DFT-PBEsol gives Zn2Si2P3Sb (C2) a ΔHf of -0.2 eV atom⁻¹.
Experimentally, Cr2N (P-31m) has a formation enthalpy of -114.7 kJ/mol (298 K). DFT (LDA) gives Cr2N (P42/mnm) (remark: doubtful: it includes the strain energy of another functional's geometry) a ΔHf of -0.6 eV atom⁻¹.